{"compound": "aqueous oxidation of the Si-As bond of SiH2(OH)-AsH2 (a cluster model of arsenic-doped silicon) by HO2⁻", "system": "multistep oxidation in 1 M etchant with 3 extra explicit solvent waters", "method": "LC-ωPBE-D3(BJ)/SMD//B3LYP-D4", "remark": "this method missed its lab check", "Gibbs energy barrier at 25 °C (largest rise from the reactants or any minimum reached first) [kJ/mol]": 59.1, "log10 of the Eyring rate per bond in s⁻¹ (25 °C, 1 mol/L of etchant)": 2.4}
{"compound": "Nd-doped polar orthorhombic HfO2 (Pca2₁) with Nd on 6.25% of cation sites and charge-compensating vacancies on 1.56% of O sites", "system": "stress-free, single Hf30Nd2O63 special quasirandom structure, collective polarization reversal through the nonpolar tetragonal intermediate", "method": "LDA", "remark": "the same calculation in r2SCAN+rVV10 missed its lab check; the tetragonal structure is distorted; real films switch at far lower fields", "intrinsic coercive field from the path's steepest slope (forward) [MV/cm]": 19.7, "intrinsic coercive field from the path's steepest slope (backward) [MV/cm]": 16.3}
{"compound": "O-covered Mo(110) (0.50 ML, threefold sites, 2×1)", "system": "C atom (in C6H8Ru; bonded to 2 H and 2 C; one of 2 alike) of reacted (benzene)(1,3-cyclohexadiene)ruthenium (split into C6H8Ru (on Mo and O) and C6H6 (with no bond to the surface)), adsorption density 0.89 nm⁻²", "method": "r2SCAN ΔSCF on r2SCAN+rVV10 geometries", "remark": "not checked against measurements; other products may be lower", "core-level C 1s binding-energy shift (relative to C bonded to 2 H and 2 C in gaseous Ru(C6H6)(chd), after adding the adsorbate-free surface's work function) [eV]": 0.14, "initial-state part of the C 1s shift (relative to C bonded to 2 H and 2 C in gaseous Ru(C6H6)(chd), after adding the adsorbate-free surface's work function) [eV]": 1.84, "final-state (screening) part of the C 1s shift (relative to C bonded to 2 H and 2 C in gaseous Ru(C6H6)(chd), after adding the adsorbate-free surface's work function) [eV]": -1.70}
{"compound": "α-cristobalite SiO2(101) with 4.9 single silanols per nm², after adsorbing 0.6 HCl per nm²", "system": "removal of one surface atom as H2O(g), 1.63 nm² cell", "method": "RPBE//r2SCAN+rVV10", "remark": "not checked against measurements; an upper bound", "removal energy (at the easiest site found, with any ligands taken from the surface) [eV]": 0.35}
{"compound": "monoclinic hafnia", "space_group": "P2_1/c", "system": "Mg_Hf–H_i complex, charge state -1", "method": "r2SCAN", "Bader charge of Hf (one atom 2.9 Å from the defect's centre) [e]": 2.64, "Bader charge of O (one atom 3.0 Å from the defect's centre) [e]": -1.37, "Bader charge of Hf (one atom 3.1 Å from the defect's centre) [e]": 2.65, "Bader charge of O (one atom 3.2 Å from the defect's centre, the lower in value of 2 sorts there) [e]": -1.36, "Bader charge of O (one atom 3.2 Å from the defect's centre, the higher in value of 2 sorts there) [e]": -1.30, "Bader charge of O (one atom 3.3 Å from the defect's centre) [e]": -1.29}
{"compound": "an isolated pair of neutral Si and Hf atoms", "system": "lowest electronic state found, positive if the Hf end is positive", "method": "scalar-relativistic r2SCAN", "dipole moment (0.25 Å apart) [D]": 1.55, "dipole moment (0.3 Å apart) [D]": 0.33, "dipole moment (0.35 Å apart) [D]": -0.46, "dipole moment (0.4 Å apart) [D]": -1.51, "dipole moment (0.45 Å apart) [D]": 1.05, "dipole moment (0.5 Å apart) [D]": 0.30}
{"compound": "one Mo atom on free-standing pristine monolayer 1H-MoTe2", "method": "r2SCAN+rVV10", "remark": "this method missed its lab check", "binding energy (at its deepest site, against the free atom, positive if bound) [eV]": 3.81, "energy relative to the free atom (at the transition state for passing through) [eV]": 0.02, "energy relative to bulk Mo (at its deepest site) [eV]": 2.18, "energy relative to bulk Mo (at the transition state for passing through) [eV]": 6.02}
{"compound": "Ru(0001) (clean surface)", "system": "C atom (bonded to 3 H and C) of intact adsorbed butanal, adsorption density 0.99 nm⁻²", "method": "r2SCAN on r2SCAN+rVV10 geometries", "Bader charge of C (ground state) [e]": 0.02}
{"compound": "monoclinic zirconium dioxide", "system": "N_i center, charge +2, spin 1/2, about C1 symmetry, nucleus: Zr with 7 O at 2.02 to 2.26 Å and 1 N at 2.61 Å, 2.61 Å from the atom with the most spin", "method": "r2SCAN on HSE06 geometries", "remark": "the isotropic part lacks core polarization; in a test radical the isotropic part was over 25% off the all-electron value", "axial ⁹¹Zr hyperfine coupling b (A∥ = a + 2b) [MHz]": -0.95}
{"compound": "a free-standing (110) film of 4 cation layers cut from rutile (P42/mnm) TiO2", "system": "2×1 cell, with 2 H2O taken up on each face per 38 Å² cell", "method": "one-shot HSE06 on r2SCAN+rVV10 orbitals and geometries", "remark": "not checked against measurements; sensitive to the arrangement of H; one-shot gaps come out too wide in this compound; the k-mesh can miss a band edge", "electron affinity (from the bulk band edge, mean of both faces) [eV]": 3.06}
{"compound": "Mn substituting for Al at the metastable form of the coincidence interface of RuAl(110) with O-terminated α-quartz SiO2(0001)", "system": "one solute atom per 1.26 nm², matched at 10:6 surface cells, rotated by 0°, SiO2 strained by 1.1% and -1%", "method": "RPBE", "remark": "the same calculation in r2SCAN missed its lab check; an idealized interface, with no sites tried inside the SiO2; the partner has distorted; the clean interface may be only metastable; the host has moments that may be an artifact; the interface was relaxed in a higher electronic state; the conductor would break within itself first; the fracture surfaces are metastable; the bare oxygen-rich face may have a lower form", "Rice-Wang change in the work of separation per solute atom (negative if embrittling) (solute on the RuAl fracture surface) [eV]": -0.21}
{"compound": "antipolar orthorhombic (Pbca) Hf0.5Zr0.5O2 doped with 6.25 cat.% Gd, charge-compensated by oxygen vacancies on 1.56% of the O sites", "system": "on a (001) polar-phase template at -3% epitaxial strain, in its own energetically favored orientation, one Hf15Zr15Gd2O63 quasirandom configuration", "method": "r2SCAN+rVV10", "remark": "not checked against measurements", "energy relative to the polar Pca21 film [meV per formula unit]": -85.1}
{"compound": "isolated neutral Tc–La diatomic system", "system": "head-on approach along the lowest potential curve found, at the stated c.m. energy", "method": "scalar-relativistic MP2", "remark": "not checked against measurements; far from CCSD(T), as second order isn't enough", "distance of closest approach (at 1 eV) [Å]": 1.675, "distance of closest approach (at 3 eV) [Å]": 1.645, "distance of closest approach (at 10 eV) [Å]": 1.559, "distance of closest approach (at 30 eV) [Å]": 1.410}
{"compound": "the aqueous cleavage of the Hf-O bond of Hf(OH)3-OY(OH)2(H2O) (a cluster model of doped or mixed HfO2) by acid hydrolysis with H3O⁺", "system": "3 further explicit waters, etchant at 1 mol/L, hydrolysis", "method": "ωB97M-V/C-PCM//B3LYP-D4", "remark": "this method missed its lab check; includes the metal's uptake of water; the metal may hold too few waters; forms with a further bridge, which can be much lower, were left out", "Gibbs energy of the reactant complex relative to the separated reactants (25 °C) [kJ/mol]": -186.2, "Gibbs energy of the transition state relative to the separated reactants (Hf-O breaks and H transfer, 25 °C) [kJ/mol]": -151.5}
{"compound": "reaction CH* → C* + H* on N-terminated ε-TaN(10-11)", "method": "rev-vdW-DF2", "remark": "this method missed its lab check", "activation barrier from the adsorbed reactant [eV]": 1.90}
{"compound": "Ge–H bond oxidation in GeH(GeH3)2-H (germanium cluster model) by aqueous H2O2", "system": "oxidation in a single elementary step, 1 molar etchant, 2 more waters included explicitly", "method": "ωB97M-V/SMD//B3LYP-D4", "remark": "this method missed its lab check; B3LYP-D4 and ωB97M-V disagree, so the saddle may be misplaced; probably too high, as this functional overestimates saddles with a long O-O bond; ωB97M-V's barriers for Ge and SiGe are far above those from measured etch rates", "Gibbs energy barrier at 25 °C (largest rise from the reactants or any minimum reached first) [kJ/mol]": 159.4, "log10 of the Eyring rate per bond in s⁻¹ (25 °C, 1 mol/L of etchant)": -15.1, "log10 of the second-order Eyring rate constant per bond in L mol⁻¹ s⁻¹ (25 °C, dilute limit)": -15.1}
{"compound": "amorphous InGaZnO4 of low density (5.53 g/cm³)", "system": "Ga atom (bonded to 4 O; to 5 O without the defect; 2.07 Å from the defect) at an O vacancy holding one H (charge +1; as H on metal; the missing O was bonded to 3 Ga and 1 Zn; nearest metals Ga at 2.1 Å, Zn at 2.2 Å, Ga at 2.4 Å, Ga at 2.5 Å and Ga at 3.1 Å)", "method": "r2SCAN", "remark": "such values missed their lab check; a learned potential made the glass; the structure isn't a minimum in HSE06", "quadrupole coupling C_Q of ⁷¹Ga [MHz]": -11.5, "field-gradient asymmetry η": 0.33}
{"compound": "reaction TiF(OH)(g) + e⁻ → TiF(g) + OH⁺(g) + 2e⁻", "method": "CCSD(T)//ωB97X-D3(BJ)", "remark": "not checked against measurements", "thermochemical threshold energy at 0 K [eV]": 18.37}
{"compound": "non-crystalline RuO2 skin on Ru(0001) carrying 3.8 OH groups per nm² (native oxide of ruthenium, modelled)", "system": "reaction TiCl4 → TiCl3* + Cl*, 1.57 nm² supercell, gas pressure 10 Pa", "method": "transition-state theory on r2SCAN+rVV10", "remark": "this method missed its lab check on sticking probabilities; a lower path may exist; a structure isn't fully relaxed; its electronic state is in doubt; one patch of a glass that a learned potential made; the reference surface relaxed to a lower form", "log10 of the prefactor of the reaction from the adsorbed state in s⁻¹ (250 °C)": 13.2, "log10 of the rate constant of the reaction from the adsorbed state in s⁻¹ (250 °C)": 3.0}
{"compound": "the gas-phase reaction Si(CH3)3(NHSi(CH3)3) + SiF(OSiH3)3 → SiF(CH3)3 + Si(CH3)3(NHSi(OSiH3)3)", "system": "second reactant: a molecular model of a fluoride; surface modeled: silica", "method": "ωB97M-V//ωB97X-D3(BJ)", "remark": "not checked against measurements", "reaction enthalpy at 298 K [kJ/mol]": -21.8, "Gibbs energy of reaction at 100 °C and 1 bar [kJ/mol]": -18.5, "Gibbs energy of reaction at 200 °C and 1 bar [kJ/mol]": -17.5, "Gibbs energy of reaction at 300 °C and 1 bar [kJ/mol]": -16.4, "Gibbs energy of reaction at 400 °C and 1 bar [kJ/mol]": -15.3}
{"compound": "atomic hydrogen adsorbed on rhodium (111) with CH3C preadsorbed at 6.0 per nm²", "system": "slab cell with a surface area of 1.01 nm²", "method": "rev-vdW-DF2", "remark": "this method missed its lab check on clean surfaces", "formation energy (against H2(g)) [eV]": -0.51, "change in adsorption energy from the clean surface (positive if weaker) [eV]": 0.01}
{"compound": "gaseous HfCl(NMe2)2⁻", "system": "singlet, anion of: chlorobis(dimethylamido)hafnium", "method": "ωB97X-D3(BJ)", "Hf-Cl distance [Å]": 2.425, "Hf-N distance (center to ligand) [Å]": 2.065, "smallest Cl-Hf-N angle [degrees]": 125, "largest Cl-Hf-N angle [degrees]": 129, "N-Hf-N angle [degrees]": 106}
{"compound": "gaseous CoO(OH)", "system": "name: hydroxooxocobalt", "method": "ωB97X-D3(BJ)", "zero-point energy [eV]": 0.387}
{"compound": "zinc-blende GaP", "space_group": "F-43m", "system": "interstitial As, in the growth that favours it most, with chemical potentials relative to the elements of 0 eV for As", "method": "r2SCAN with HSE06 band edges", "remark": "a lower state may be missing; the guest may have taken a host atom's site; not checked against measurements", "formation energy with Fermi level at valence band top (charge +2) [eV]": 3.32, "formation energy with Fermi level at valence band top (charge +1) [eV]": 3.44}